Simulation summary

At the ωB97M(2) with measured sublimation enthalpies level, the reaction MoCl5(g) → Mo(s) + 5/2 Cl2(g) (remark: the same calculation in ωB97M-V missed its lab check) shows a reaction enthalpy at 298 K of 4.34 eV. According to CCSD(T) with measured sublimation enthalpies, the reaction Ru(acac)2(CO)2(g) + 19/2 O2(g) → Ru(s) + 6 CO2(g) + 6 CO(g) + 7 H2O(g) (acac: acetylacetonate) has a reaction enthalpy at 298 K of -38.09 eV.